Computed values

## Li2CaMo2N4 [R-3m]
DFT-r2SCAN results
magnetic moment: 0.00 μ_B/atom

## Cu7O8 [P-1]
r²SCAN+rVV10 results
magnetic moment: 0.07 μ_B/atom

## MnF4 [Cmce]
r²SCAN+U results
magnetic moment: 0.00 μ_B/atom

## Li7N2Cl [C2/m]
DFT-r2SCAN results
magnetic moment: 0.00 μ_B/atom